Simulation summary

the aqueous equilibrium [TiO(OH)4]²⁻ + C3H6O3 ⇌ [TiO(C3H4O3)(OH)2]²⁻ + 2 H2O, ligand, in any protonation state: L-lactate by r²SCAN-D4/SMD//B3LYP-D4 with no outer waters (remark: not checked against measurements, and ωB97M-V/SMD's mean absolute error on binding constants is 9.3 log units) -> log K at 25 °C 15.6